First-principles data

Compound; Space group; System; Theory; Remark; Substitution energy [eV]
wurtzite-stannite MgCu₂SiS₄; -; silver substituting for magnesium (AgMg), 1 in 4; HSE06; doubtful: it includes the strain energy of another functional's geometry; 3.45
tetragonal Sc₂CrIr₅B₂; P4/mbm, No. 127; molybdenum substituting for chromium (MoCr), 1 in 4; N12; doubtful: it includes the strain energy of another functional's geometry; 0.15